ωB97M-V//ωB97X-D3(BJ) predicts that the gas-phase dissociation Pd(acac)2⁺ → Pd(acac) + acac⁺ (rearranged) (acac: acetylacetonato) (remark: not checked against measurements) has a D(0 K) of 3.77 eV.